Calculated properties

We ran r2SCAN+U on Li4Ni3O16Sn2Ti3 in P1 and found that its Sn 5p electron count per atom (filled states) is 0.9, its DOS-weighted average of E − E_VBM over occupied Sn 5p states is -4.58 eV, its O 2p electron count per atom (filled states) is 5.0 and its DOS-weighted average of E − E_VBM over occupied O 2p states is -3.06 eV.
When C10H8Cl2N2S2Sn in C2/c is calculated with r2SCAN+rVV10, the Cl 3p electron count per atom (filled states) is 5.5 and the DOS-weighted average of E − E_VBM over occupied Cl 3p states is -2.22 eV.
When C14H10Cl4FeO2S7 in P-1 is calculated with r2SCAN+rVV10, the O 2p electron count per atom (filled states) is 4.0, the DOS-weighted average of E − E_VBM over occupied O 2p states is -5.81 eV, the S 3p electron count per atom (filled states) is 3.7, the DOS-weighted average of E − E_VBM over occupied S 3p states is -4.59 eV, the Cl 3p electron count per atom (filled states) is 5.5 and the DOS-weighted average of E − E_VBM over occupied Cl 3p states is -3.00 eV.
We ran r²SCAN on Co9Se8 in Fm-3m and found that its Co 3d electron count per atom (filled states) is 7.8, its centroid of the occupied Co 3d PDOS (E_F = 0) is -2.12 eV, its Se 4p electron count per atom (filled states) is 4.5 and its centroid of the occupied Se 4p PDOS (E_F = 0) is -4.74 eV.
When cubic BiRb3 is calculated with r2SCAN+rVV10, the Rb 4p electron count per atom (filled states) is 6.0, the DOS-weighted average of E − E_VBM over occupied Rb 4p states is -12.43 eV, the Bi 6s electron count per atom (filled states) is 1.8, the DOS-weighted average of E − E_VBM over occupied Bi 6s states is -8.92 eV, the Bi 6p electron count per atom (filled states) is 4.7 and the DOS-weighted average of E − E_VBM over occupied Bi 6p states is -0.36 eV.
We ran r²SCAN on OsTh2Zn in P2_1/m and found that its Zn 3d electron count per atom (filled states) is 9.9 and its centroid of the occupied Zn 3d PDOS (E_F = 0) is -7.48 eV.
We ran r²SCAN on Au2Pb2Rb in C2/m and found that its Pb 6p electron count per atom (filled states) is 2.6 and its centroid of the occupied Pb 6p PDOS (E_F = 0) is -2.52 eV.
When CdCoO7P2 in P1 is calculated with r2SCAN+U, the Cd 4d electron count per atom (filled states) is 9.9, the DOS-weighted average of E − E_VBM over occupied Cd 4d states is -6.62 eV, the Co 3d electron count per atom (filled states) is 7.2, the DOS-weighted average of E − E_VBM over occupied Co 3d states is -2.22 eV, the P 3p electron count per atom (filled states) is 1.1 and the DOS-weighted average of E − E_VBM over occupied P 3p states is -6.07 eV.
We ran r²SCAN on Ge2Nb2Y in I4/mmm and found that its Ge 4p electron count per atom (filled states) is 3.0 and its centroid of the occupied Ge 4p PDOS (E_F = 0) is -3.24 eV.
When GeMgRu2 in Cmcm is calculated with r²SCAN, the Ru 4d electron count per atom (filled states) is 7.6, the centroid of the occupied Ru 4d PDOS (E_F = 0) is -2.21 eV, the Ge 4s electron count per atom (filled states) is 1.4, the centroid of the occupied Ge 4s PDOS (E_F = 0) is -9.47 eV, the Ge 4p electron count per atom (filled states) is 2.8 and the centroid of the occupied Ge 4p PDOS (E_F = 0) is -4.16 eV.
When Ba5Gd8Zn4O21 in I4/m is calculated with r²SCAN, the Ba 5p electron count per atom (filled states) is 5.9, the DOS-weighted average of E − E_VBM over occupied Ba 5p states is -11.27 eV, the Gd 5d electron count per atom (filled states) is 1.3, the DOS-weighted average of E − E_VBM over occupied Gd 5d states is -2.68 eV, the Gd 4f electron count per atom (filled states) is 7.1 and the DOS-weighted average of E − E_VBM over occupied Gd 4f states is -2.51 eV.
When Ag5La6Sn in Immm is calculated with r²SCAN, the La 5d electron count per atom (filled states) is 2.2, the centroid of the occupied La 5d PDOS (E_F = 0) is -1.82 eV, the La 4f electron count per atom (filled states) is 0.1, the centroid of the occupied La 4f PDOS (E_F = 0) is -1.44 eV, the Ag 4d electron count per atom (filled states) is 9.7 and the centroid of the occupied Ag 4d PDOS (E_F = 0) is -5.06 eV.
We ran r²SCAN on LaCu5P3 in Cmcm and found that its P 3p electron count per atom (filled states) is 4.1 and its centroid of the occupied P 3p PDOS (E_F = 0) is -4.27 eV.
When Th6As2P3S in C2/m is calculated with r2SCAN+rVV10, the Th 6d electron count per atom (filled states) is 2.7, the Th 5f electron count per atom (filled states) is 0.6, the centroid of the occupied Th 5f PDOS (E_F = 0) is -1.98 eV, the As 4s electron count per atom (filled states) is 1.4, the centroid of the occupied As 4s PDOS (E_F = 0) is -10.99 eV and the As 4p electron count per atom (filled states) is 3.6.
When La2PtZn3Al4 in P-4m2 is calculated with r²SCAN, the La 5d electron count per atom (filled states) is 2.4, the centroid of the occupied La 5d PDOS (E_F = 0) is -2.10 eV, the La 4f electron count per atom (filled states) is 0.1, the centroid of the occupied La 4f PDOS (E_F = 0) is -1.66 eV, the Pt 5d electron count per atom (filled states) is 9.1 and the centroid of the occupied Pt 5d PDOS (E_F = 0) is -3.57 eV.
We ran r2SCAN+U on Ba2O5Ti2 in Imma and found that its Ba 5p electron count per atom (filled states) is 5.9, its centroid of the occupied Ba 5p PDOS (E_F = 0) is -13.35 eV, its Ti 3d electron count per atom (filled states) is 2.2, its centroid of the occupied Ti 3d PDOS (E_F = 0) is -4.17 eV, its O 2p electron count per atom (filled states) is 5.1 and its centroid of the occupied O 2p PDOS (E_F = 0) is -4.88 eV.
We ran r²SCAN on B6La3Ru8 in Fmmm and found that its B 2p electron count per atom (filled states) is 2.3 and its centroid of the occupied B 2p PDOS (E_F = 0) is -3.46 eV.
When AgAuInSc in F-43m is calculated with r²SCAN, the Sc 3d electron count per atom (filled states) is 1.9, the centroid of the occupied Sc 3d PDOS (E_F = 0) is -2.20 eV, the Ag 4d electron count per atom (filled states) is 9.8, the centroid of the occupied Ag 4d PDOS (E_F = 0) is -5.42 eV, the Au 5d electron count per atom (filled states) is 9.6 and the centroid of the occupied Au 5d PDOS (E_F = 0) is -5.11 eV.
When Zr3NiCuAuAl3 in P-6 is calculated with r²SCAN, the Zr 4d electron count per atom (filled states) is 3.1, the centroid of the occupied Zr 4d PDOS (E_F = 0) is -2.10 eV, the Ni 3d electron count per atom (filled states) is 8.8, the centroid of the occupied Ni 3d PDOS (E_F = 0) is -2.47 eV, the Cu 3d electron count per atom (filled states) is 9.6 and the centroid of the occupied Cu 3d PDOS (E_F = 0) is -3.61 eV.
When Pt2Ga13 in P-1 is calculated with r²SCAN, the Pt 5d electron count per atom (filled states) is 8.9, the centroid of the occupied Pt 5d PDOS (E_F = 0) is -4.43 eV, the Ga 4s electron count per atom (filled states) is 1.1, the centroid of the occupied Ga 4s PDOS (E_F = 0) is -6.06 eV, the Ga 4p electron count per atom (filled states) is 1.9 and the centroid of the occupied Ga 4p PDOS (E_F = 0) is -4.07 eV.
We ran r2SCAN+rVV10 on K4Se6SiSn in P1 and found that its Se 4p electron count per atom (filled states) is 4.8 and its DOS-weighted average of E − E_VBM over occupied Se 4p states is -1.40 eV.
We ran r²SCAN on FeIn2Zr6 in P-62m and found that its Zr 4d electron count per atom (filled states) is 3.0, its centroid of the occupied Zr 4d PDOS (E_F = 0) is -1.44 eV, its Fe 3d electron count per atom (filled states) is 6.8, its centroid of the occupied Fe 3d PDOS (E_F = 0) is -2.09 eV, its In 5s electron count per atom (filled states) is 1.2 and its centroid of the occupied In 5s PDOS (E_F = 0) is -5.83 eV.
We ran r²SCAN on C2GeHf4Zn in P-6m2 and found that its Ge 4p electron count per atom (filled states) is 2.8, its centroid of the occupied Ge 4p PDOS (E_F = 0) is -3.02 eV, its C 2p electron count per atom (filled states) is 3.3 and its centroid of the occupied C 2p PDOS (E_F = 0) is -3.61 eV.
We ran r²SCAN on BaCuPt2 in R3m and found that its Ba 5p electron count per atom (filled states) is 6.0, its centroid of the occupied Ba 5p PDOS (E_F = 0) is -13.99 eV, its Pt 5d electron count per atom (filled states) is 9.2, its centroid of the occupied Pt 5d PDOS (E_F = 0) is -3.30 eV, its Cu 3d electron count per atom (filled states) is 9.8 and its centroid of the occupied Cu 3d PDOS (E_F = 0) is -2.92 eV.
We ran r²SCAN on F5ScSn in C2/c and found that its F 2p electron count per atom (filled states) is 5.6 and its DOS-weighted average of E − E_VBM over occupied F 2p states is -3.83 eV.
When As2CaNi4 in R-3m is calculated with r²SCAN, the Ni 3d electron count per atom (filled states) is 8.9, the centroid of the occupied Ni 3d PDOS (E_F = 0) is -1.92 eV, the As 4s electron count per atom (filled states) is 1.7, the centroid of the occupied As 4s PDOS (E_F = 0) is -12.10 eV, the As 4p electron count per atom (filled states) is 4.1 and the centroid of the occupied As 4p PDOS (E_F = 0) is -4.35 eV.
When HfKO3Rb in C2/c is calculated with r²SCAN, the O 2p electron count per atom (filled states) is 5.1 and the DOS-weighted average of E − E_VBM over occupied O 2p states is -1.26 eV.
When Au3La2MgSn4 in P-4m2 is calculated with r²SCAN, the Sn 5s electron count per atom (filled states) is 1.5, the centroid of the occupied Sn 5s PDOS (E_F = 0) is -7.73 eV, the Sn 5p electron count per atom (filled states) is 3.1 and the centroid of the occupied Sn 5p PDOS (E_F = 0) is -3.15 eV.
We ran r²SCAN on CoLaNiSi2 in I-4m2 and found that its Ni 3d electron count per atom (filled states) is 8.8, its centroid of the occupied Ni 3d PDOS (E_F = 0) is -2.33 eV, its Si 3p electron count per atom (filled states) is 3.0 and its centroid of the occupied Si 3p PDOS (E_F = 0) is -3.21 eV.
We ran r²SCAN on CoHfV in Amm2 and found that its Hf 5d electron count per atom (filled states) is 3.2, its centroid of the occupied Hf 5d PDOS (E_F = 0) is -2.04 eV, its V 3d electron count per atom (filled states) is 4.0, its centroid of the occupied V 3d PDOS (E_F = 0) is -1.56 eV, its Co 3d electron count per atom (filled states) is 7.8 and its centroid of the occupied Co 3d PDOS (E_F = 0) is -2.28 eV.
We ran r2SCAN+U on Cl2Cu5O12Se4 in P2_1/c and found that its Cu 3d electron count per atom (filled states) is 9.2, its DOS-weighted average of E − E_VBM over occupied Cu 3d states is -3.29 eV, its Se 4p electron count per atom (filled states) is 2.1, its DOS-weighted average of E − E_VBM over occupied Se 4p states is -4.90 eV, its Cl 3p electron count per atom (filled states) is 5.6 and its DOS-weighted average of E − E_VBM over occupied Cl 3p states is -2.13 eV.
We ran r2SCAN+rVV10 on Br3H3NSc in P-1 and found that its Sc 3d electron count per atom (filled states) is 1.3, its DOS-weighted average of E − E_VBM over occupied Sc 3d states is -1.95 eV, its N 2p electron count per atom (filled states) is 4.3, its DOS-weighted average of E − E_VBM over occupied N 2p states is -5.13 eV, its H 1s electron count per atom (filled states) is 0.4 and its DOS-weighted average of E − E_VBM over occupied H 1s states is -6.39 eV.